DFT results

* beta-trisilicon tetranitride, Mg_Si-O_N pair, charge +1, spin 1, on the N site with 3 Si at a mean 1.74 Å, about C1 symmetry, nucleus: N with 2 Si at 1.73 to 1.74 Å and 1 Mg at 2.01 Å, 3.09 Å from the atom with the most spin: DFT-HSE06 isotropic ¹⁴N hfcc 10.5 MHz, ¹⁴N anisotropic hyperfine constant b (A∥ = a + 2b) 16.8 MHz, ¹⁴N nuclear quadrupole coupling constant 4.42 MHz, ηQ 0.66, Voronoi spin population of the atom 0.707 electrons, integrated s spin density inside the atomic PAW sphere 0.016 electrons
* hexagonal gallium mononitride, point defect Fe_i, charge +2, spin 2, about Cs symmetry, nucleus: N with 4 Ga at 1.97 to 2.00 Å, 2.45 Å from the atom with the most spin, mean of 2 alike: DD-PBE0 on HSE06 geometries isotropic ¹⁴N hfcc 4.28 MHz, ¹⁴N anisotropic hyperfine constant b (A∥ = a + 2b) 0.85 MHz, ¹⁴N nuclear quadrupole coupling constant -0.59 MHz, Voronoi spin population of the atom 0.050 electrons